SiH2OC(CH3)(CHC(CH3)(O))* → acac* + SiH2* on the Si-terminated CoSi2(111) surface, acac: acetylacetonate / harmonic transition-state theory on RPBE//rev-vdW-DF2 / log10 of the forward rate constant in s⁻¹ (200 °C) 5.9 / log10 of the forward rate constant in s⁻¹ (300 °C) 7.3 / log10 of the forward rate constant in s⁻¹ (400 °C) 8.3 / log10 of the backward rate constant in s⁻¹ (300 °C, per site at unit coverages) 3.3
the reaction Mo(CH2CHCH2)(Cp)* → Mo(CH2CHCH2)* + (Cp)* on Mo(111) / harmonic transition-state theory on optB88-vdW//rev-vdW-DF2 (remark: the same calculation in rev-vdW-DF2 missed its lab check on barriers; DFT didn't follow the whole path) / log10 of the forward rate constant in s⁻¹ (200 °C) 2.8 / log10 of the forward rate constant in s⁻¹ (300 °C) 4.6 / log10 of the forward rate constant in s⁻¹ (400 °C) 5.8 / log10 of the backward rate constant in s⁻¹ (300 °C, per site at unit coverages) 0.9
the reaction NH* → H* + N* on Co(0001) / harmonic transition-state theory on rev-vdW-DF2 (remark: this method missed its lab check on barriers) / log10 of the forward rate constant in s⁻¹ (200 °C) 2.1 / log10 of the forward rate constant in s⁻¹ (300 °C) 4.1 / log10 of the forward rate constant in s⁻¹ (400 °C) 5.5 / log10 of the backward rate constant in s⁻¹ (300 °C, per site at unit coverages) 3.8
reaction NiCl* + H* → Ni* + HCl* on Ni-terminated δ-Ni2Si(100) (axes b < a < c) / harmonic transition-state theory on rev-vdW-DF2 (remark: this method missed its lab check on barriers; the saddle is mainly another motion than the bond's breaking) / log10 of the forward rate constant in s⁻¹ (200 °C, per site at unit coverages) 0.2 / log10 of the forward rate constant in s⁻¹ (300 °C, per site at unit coverages) 2.6 / log10 of the forward rate constant in s⁻¹ (400 °C, per site at unit coverages) 4.3 / log10 of the backward rate constant in s⁻¹ (300 °C, per site at unit coverages) 12.1
IrI3(ads) → IrI2(ads) + I(ads) on Si-terminated IrSi(011) (axes b < a < c) / harmonic transition-state theory on r²SCAN+rVV10//rev-vdW-DF2 (remark: the same calculation in rev-vdW-DF2 missed its lab check on barriers) / log10 of the forward rate constant in s⁻¹ (200 °C) 8.5 / log10 of the forward rate constant in s⁻¹ (300 °C) 9.1 / log10 of the forward rate constant in s⁻¹ (400 °C) 9.6 / log10 of the backward rate constant in s⁻¹ (300 °C, per site at unit coverages) 5.0
loss of one H atom from adsorbed NH2N to the Ir(211) surface, leaving NHN* and H* / harmonic transition-state theory on rev-vdW-DF2 (remark: this method missed its lab check on barriers) / log10 of the forward rate constant in s⁻¹ (200 °C) 5.8 / log10 of the forward rate constant in s⁻¹ (300 °C) 6.9 / log10 of the forward rate constant in s⁻¹ (400 °C) 7.7 / log10 of the backward rate constant in s⁻¹ (300 °C, per site at unit coverages) 3.0
the reaction Ti(N(CH3)2)4* → Ti(CH3NCH2)(N(CH3)2)3* + H* on Al-terminated γ-TiAl(110) / harmonic transition-state theory on RPBE//rev-vdW-DF2 (remark: DFT didn't follow the whole path; the reactant is unbound in this method, so this means little) / log10 of the forward rate constant in s⁻¹ (200 °C) -1.0 / log10 of the forward rate constant in s⁻¹ (300 °C) 1.5 / log10 of the forward rate constant in s⁻¹ (400 °C) 3.2
scission of SiF3I* into SiF2I* and F* on Si-terminated MnP-type RhSi(011) (cell axes ordered b < a < c) / harmonic transition-state theory on optB88-vdW//rev-vdW-DF2 (remark: the same calculation in rev-vdW-DF2 missed its lab check on barriers; further bonds break past the saddle) / log10 of the forward rate constant in s⁻¹ (200 °C) 5.1 / log10 of the forward rate constant in s⁻¹ (300 °C) 6.3 / log10 of the forward rate constant in s⁻¹ (400 °C) 7.2 / log10 of the backward rate constant in s⁻¹ (300 °C, per site at unit coverages) -4.4 / log10 of the reaction probability per collision from the gas (300 °C) -5.6
dissociation of RuO(acac)* into Ru(acac)* and O* on Ru(10-11), acac: acetylacetonate / harmonic transition-state theory on r²SCAN+rVV10//rev-vdW-DF2 (remark: the same calculation in rev-vdW-DF2 missed its lab check on barriers) / log10 of the forward rate constant in s⁻¹ (200 °C) 9.0 / log10 of the forward rate constant in s⁻¹ (300 °C) 9.7 / log10 of the forward rate constant in s⁻¹ (400 °C) 10.2
the reaction cyclo[CCH(O)CH2CH2CCHCHCH]* → CCHCHCHCCH2CH2CHO* on Rh(111) / harmonic transition-state theory on RPBE//rev-vdW-DF2 / log10 of the forward rate constant in s⁻¹ (200 °C) 5.9 / log10 of the forward rate constant in s⁻¹ (300 °C) 7.2 / log10 of the forward rate constant in s⁻¹ (400 °C) 8.2 / log10 of the backward rate constant in s⁻¹ (300 °C) 6.5
transfer of one hydrogen atom from adsorbed Mo(NH3)Br4 to the Mo/N-terminated β-Mo2N(001) surface to leave adsorbed Mo(NH2)Br4 / harmonic transition-state theory on rev-vdW-DF2 (remark: this method missed its lab check on barriers) / log10 of the forward rate constant in s⁻¹ (200 °C) 1.0 / log10 of the forward rate constant in s⁻¹ (300 °C) 2.9 / log10 of the forward rate constant in s⁻¹ (400 °C) 4.3 / log10 of the backward rate constant in s⁻¹ (300 °C, per site at unit coverages) -0.1
*NbCl5 → *NbCl4 + *Cl on NbSi2(10-12) (Si-terminated) / harmonic transition-state theory on rev-vdW-DF2 (remark: this method missed its lab check on barriers; the surface itself rearranges; it probably has a faster way to split) / log10 of the forward rate constant in s⁻¹ (200 °C) 9.4 / log10 of the forward rate constant in s⁻¹ (300 °C) 10.0 / log10 of the forward rate constant in s⁻¹ (400 °C) 10.5 / log10 of the backward rate constant in s⁻¹ (300 °C, per site at unit coverages) 3.7 / log10 of the reaction probability per collision from the gas (300 °C) 0.0